According to GGA-PBE, Mn2NiBaO6 (space group C2/m, monoclinic) has a ΔHf of -1.83 eV atom⁻¹.
According to r²SCAN, Cr3V5Ta4 (space group P-6m2, hexagonal) has a ΔHf of -0.08 eV atom⁻¹.
At the r²SCAN+D4 level, rhodium oxyhydroxide (RhO(OH)) (space group Pna21, orthorhombic) shows a ΔHf of -1.03 eV atom⁻¹.
At the r²SCAN+rVV10 level, GeAs2Te4 (space group R-3m, rhombohedral) shows a ΔHf of 0.00 eV atom⁻¹.